First-principles data

At the r2SCAN meta-GGA level, CaSc2Au4Al (R-3m) shows a ρλ along the worst axis of 22.8 ×10⁻¹⁶ Ω m².
According to r2SCAN meta-GGA, Zr5NbN6 (C2/m) has a ρλ along the worst axis of 10.5 ×10⁻¹⁶ Ω m².
At the r2SCAN meta-GGA level, Sc6AlSn2 (P-62m) shows a ρλ along the worst axis of 71.2 ×10⁻¹⁶ Ω m² and a transport spin polarization Pt of 83 %.
According to r2SCAN meta-GGA, Pd4Au4Bi (I4/mmm) has a ρλ along the worst axis of 20.4 ×10⁻¹⁶ Ω m².
At the r2SCAN meta-GGA level, YRuAl (Pnma) shows a ρλ along the worst axis of 22.2 ×10⁻¹⁶ Ω m².
According to r2SCAN meta-GGA, ordered CuTe0.5S0.5 (R3m) has a ρλ along the worst axis of 13.1 ×10⁻¹⁶ Ω m².
According to r2SCAN meta-GGA, ScTaNb4 (P-1) has a ρλ along the worst axis of 12.8 ×10⁻¹⁶ Ω m².
According to r2SCAN meta-GGA, Ti2MnIr2ZnAl2 (P-4m2) has a ρλ along the worst axis of 26.5 ×10⁻¹⁶ Ω m².
At the r2SCAN meta-GGA level, MoPt3 (P4/mmm) shows a ρλ along the worst axis of 12.0 ×10⁻¹⁶ Ω m².
According to r2SCAN meta-GGA, Ti5NbSn2 (I4/mmm) has a ρλ along the worst axis of 27.5 ×10⁻¹⁶ Ω m².
At the r2SCAN meta-GGA level, Th8HfS17 (C2/m) shows a ρλ along the worst axis of 806 ×10⁻¹⁶ Ω m² and a transport spin polarization Pt of 10 %.
According to r2SCAN meta-GGA, LaAuAs (P6_3/mmc) has a ρλ along the worst axis of 284 ×10⁻¹⁶ Ω m².